DFT results

crystal	space group	system	theory	remark	defect formation enthalpy ΔHf [eV]
GeSi₂	C2/m, #12	neutral Si vacancy (next to 2 Ge and 2 Si), -3% biaxial strain in the (001) plane (cubic {311}), 36-atom supercell, Ge-rich conditions	DFT-PBEsol	-	2.3
TiSeS	P3̄m1, #164	neutral Ti vacancy (next to 6 Se), 24-site supercell, all Δμ = 0 relative to the elemental phases	PET-OMat-S (machine-learned potential)	doubtful: it includes the strain energy of another functional's geometry	5.3
Hf3ZrO8	Amm2	neutral Zr-on-Hf antisite (site 2 of 2), 24-atom cell, from the pure elements	MACE-MPA-0+D3(BJ) (machine-learned potential)	-	0.6
ordered CdS₀.₁₂₅Se₀.₁₂₅Te₀.₇₅	Pmm2, #25	neutral Te vacancy (site 3 of 3), 32-site supercell, all Δμ = 0 relative to the elemental phases	DFT-PBE	-	2.3
InGa₂Al₃P₆	P31m, #157	neutral Al vacancy, 36-site supercell, all Δμ = 0 relative to the elemental phases	SevenNet-l3i5 (machine-learned potential)	-	3.9
Y2Sc3InN6	Cm	neutral N interstitial, 24-atom cell, from the pure elements	WC	doubtful: it includes the strain energy of another functional's geometry	2.0
Mg₃GaAlO₆	R3m, #160	neutral O vacancy (site 3 of 6), 44-site supercell, all Δμ = 0 relative to the elemental phases	DFT-PBE	-	5.7
SiSn	F-43m	neutral Sn interstitial, 32-atom cell, Sn-rich	DFT-PBEsol	-	2.8
ordered In₀.₅Ga₀.₂₅Al₀.₂₅As	R3m, #160	neutral Al-on-As antisite (next to 1 Ga and 3 In), 32-site supercell, all Δμ = 0 relative to the elemental phases	DFT-r2SCAN	doubtful: it includes the strain energy of another functional's geometry	2.4
ordered Hf₀.₅Zr₀.₅NI	R3m, #160	neutral Cu interstitial, 24-site supercell, all Δμ = 0 relative to the elemental phases	SevenNet-l3i5 (machine-learned potential)	doubtful: it includes the strain energy of another functional's geometry	1.7
Ga3AlP2As2	R3m	neutral Ga-on-Al antisite, 32-atom cell, from the pure elements	DFT-PBE	-	0.3
HfSnS2Se2	P3m1	neutral S vacancy (next to 3 Hf), 24-atom cell, from the pure elements	DFT-r2SCAN	doubtful: it includes the strain energy of another functional's geometry	4.4
ZrSn₂S₆	-	neutral Sn vacancy in a sheet, 27-site supercell, all Δμ = 0 relative to the elemental phases	DFT-PBEsol	-	3.0
CsCl-type CsI	-	neutral native I interstitial, Cs-rich environment, 32 atoms per supercell	PET-OMat-S (machine-learned potential)	-	4.1
RuRhAl₂	P4/mmm, #123	neutral Rh-on-Ru antisite, 32-site supercell, all Δμ = 0 relative to the elemental phases	DFT-PBEsol	-	-1.1
AlB₂N₂P	Imm2, #44	neutral N vacancy (next to 4 B), 30-site supercell, all Δμ = 0 relative to the elemental phases	MACE-MPA-0 (machine-learned potential)	-	2.8
Ti₃CoNi₄Si₄	Pm, #6	neutral Ni vacancy (site 3 of 4), 24-site supercell, all Δμ = 0 relative to the elemental phases	DFT-r2SCAN	doubtful: it includes the strain energy of another functional's geometry	1.7
ordered MgGe₀.₅Si₀.₅N₂	Pc, #7	neutral Si vacancy, 32-site supercell, all Δμ = 0 relative to the elemental phases	DFT-PBE	doubtful	11.0
WZ AlAs	-	neutral H interstitial, Al-rich environment, 36 atoms per supercell	DFT-PBE	-	1.8
SrMg₄Ti	P6̄m2, #187	neutral Ti-on-Mg antisite (next to 6 Mg), 36-site supercell, all Δμ = 0 relative to the elemental phases	DFT (LDA)	-	1.6
Hf2TiC3	P-3m1	neutral Ti vacancy, 24-atom cell, from the pure elements	r2SCAN+rVV10	doubtful: it includes the strain energy of another functional's geometry	9.7
YSc₆InN₈	Cmmm, #65	neutral N vacancy (next to 1 In and 5 Sc), 32-site supercell, all Δμ = 0 relative to the elemental phases	DFT-PBE	-	2.7
ordered In₀.₅Ga₀.₅S	R3m, #160	neutral Ga-on-In antisite, 28-site supercell, all Δμ = 0 relative to the elemental phases	PBE+D3	doubtful: it includes the strain energy of another functional's geometry	-0.4
Sn4S5Te3	Cm	neutral Te-on-Sn antisite (site 1 of 3), 24-atom cell, from the pure elements	DFT-PBE	-	0.7
Ti3Pt2Pd3Si8	Pm	neutral Pt-on-Pd antisite (6-fold site), 32-atom cell, from the pure elements	DFT-PBEsol	-	-0.3
CdP2	Pna21	neutral P interstitial, 24-atom cell, Cd-rich	AM05	doubtful: it includes the strain energy of another functional's geometry	2.0
TaNbC	P3m1, #156	neutral Nb vacancy, 27-site supercell, all Δμ = 0 relative to the elemental phases	PET-OMAD-S (machine-learned potential)	-	4.5
ordered In₀.₅Ga₀.₅As₀.₂₅Sb₀.₇₅	P1, #1	neutral Sb vacancy (site 3 of 3), 32-site supercell, all Δμ = 0 relative to the elemental phases	PBE+rVV10L	doubtful: it includes the strain energy of another functional's geometry	2.0
ordered Ge₁.₅Si₁.₅N₄	Pm, #6	neutral Ge vacancy (site 2 of 3), 28-site supercell, all Δμ = 0 relative to the elemental phases	rVV10	doubtful: it includes the strain energy of another functional's geometry	7.8
SnGe₃Si₈	P3m1, #156	neutral Li interstitial, 36-site supercell, all Δμ = 0 relative to the elemental phases	DFT-PBEsol	doubtful: it includes the strain energy of another functional's geometry	0.1
orthorhombic Ba2SiO4	Pnma	neutral Ba vacancy (20-fold site), 28-atom cell, from the pure elements	DFT-PBEsol	-	8.7
Cd5S4Se	R3m	neutral O interstitial, 30-atom cell, from the pure elements	DFT-PBE	-	0.1